Computed values

With HSE06, we obtain for neutral V_Ta in tetragonal TaCo₂Al₅ (I4/mmm) (40-atom supercell, elemental reference states) (remark: doubtful: it includes the strain energy of another functional's geometry) an E_form of 1.59 eV.

With r²SCAN, we obtain for a neutral Co vacancy in CoPt2Ni (Pmm2) (32-atom cell, from the pure elements) an E_form of 1.41 eV.

Calculations on neutral V_Hf (site 1 of 3) in trigonal Hf₅TiC₂N₄ (P3̄m1) (36-atom supercell, elemental reference states) with HSE06 (remark: doubtful: it includes the strain energy of another functional's geometry) yield an E_form of 5.23 eV.

Calculations on neutral V_Sc in orthorhombic ScMo₅ (Cmmm) (in the scandium-rich limit, using a cell of 36 atoms) with r²SCAN yield an E_form of 3.58 eV.

Calculations on a neutral Sr vacancy in SrTiO3 (R-3c) (40-atom cell, from the pure elements) with r²SCAN yield an E_form of 9.63 eV.

With HSE06, we obtain for neutral Ge_Al in trigonal La₃RhAl₃Ge₂ (P31m) (27-atom supercell, elemental reference states) (remark: doubtful: it includes the strain energy of another functional's geometry) an E_form of 0.37 eV.

Calculations on neutral Hf_Ta in monoclinic Hf₃Ta₂C₅ (C2/m) (30-atom supercell, elemental reference states) with r²SCAN yield an E_form of -0.73 eV.

With r²SCAN, we obtain for neutral V_S (site 1 of 4) in monoclinic Sn₃PtS₆Te₂ (Cm) (24-atom supercell, elemental reference states) an E_form of 1.85 eV.

Calculations on neutral V_Ge in trigonal YGaGe (P3m1) (24-atom supercell, elemental reference states) with HSE06 (remark: doubtful: it includes the strain energy of another functional's geometry) yield an E_form of 0.63 eV.

Calculations on neutral V_Te (site 1 of 3) in monoclinic PdTa₂Te₆ (C2/m) (27-atom supercell, elemental reference states) with r²SCAN+rVV10 yield an E_form of 2.73 eV.

With r²SCAN+SOC, we obtain for neutral V_Sn in tetragonal Ti₂TaSn (P4₂/mmc) (32-atom supercell, elemental reference states) (remark: doubtful: it includes the strain energy of another functional's geometry) an E_form of 4.48 eV.

With GGA-PBEsol, we obtain for neutral V_Zr (site 1 of 2) in tetragonal Zr₃Pd₁₂In (P4/mmm) (32-atom supercell, elemental reference states) an E_form of 4.97 eV.